| Crystal | Symmetry | System | Theory | Calculated band gap [eV] | experimental value |
|---|---|---|---|---|---|
| ordered Si₀.₅Ge₀.₅SSe | P2₁ | - | HSE12 | 3.58 | - |
| ordered Lu₂Sn₁.₅Ge₀.₅O₇ | R3̄m | - | HSE06 | 4.52 | - |
| Ca₂Rh₂Sb | C2/c | (100) surface, d_slab = 9.6 Å | PBEsol | 0.00 | - |
| Ca₂SnTe₃ | P3̄m1 | (112̄0) surface, d_slab = 13.4 Å | HISS | 1.84 | - |
| CaCu₂Al₂ | P4/nmm | - | MS-PBEl | 0.00 | - |
| Zr3V2Ag | P4/mmm | - | HSE06 | 0.00 | - |
| Co₂GaGe | Fm3̄m | (110) surface, d_slab = 4.0 Å | HSE06 | 0.00 | - |
| TaMo₁₀ | C2/m | (110) surface, d_slab = 12.4 Å | optPBE-vdW | 0.00 | - |
| TaW₃ | Immm | (010) surface, d_slab = 4.5 Å | HISS | 0.00 | - |
| AuCuIn | - | film with its surfaces parallel to the (001) planes, thickness: approx. 14 Å, indexing: ordered cell, substitution: Sn for outermost In | HISS | 0.00 | - |
| MgSn₃O₄ | - | two-dimensional crystal | HSEsol | 1.54 | - |
| ordered Mg₀.₄Cd₀.₂Zn₀.₄Te | I4̄m2 | (100) surface, d_slab = 4.4 Å | HSE06 | 3.02 | - |
| Co | Fm-3m | (111) surface, 4.0 Å film | r²SCAN | 0.00 | bulk Co (A1, Fm-3m): band gap = 0 eV (metallic, no gap) |
| Au₃Ag₂In₃ | P6₃/mcm | - | HSE06 | 0.00 | - |
| Hf₂VTa₆C₆ | Immm | - | MS-PBEl | 0.00 | - |
| Mn3Sb2 | R-3m | (10-11) surface, 9.0 Å film | PBEsol | 0.00 | - |